Calculated properties

* orthorhombic LiH2OBr (#63), neutral O_{i} defect, 40-atom simulation cell: PBEsol largest shift of a host atom 0.539 Å
* cubic lead(II) fluoride (PbF2) (#225), (1 1 1) surface, 6.8 Å thick layer: PBEsol ionization potential 6.5 eV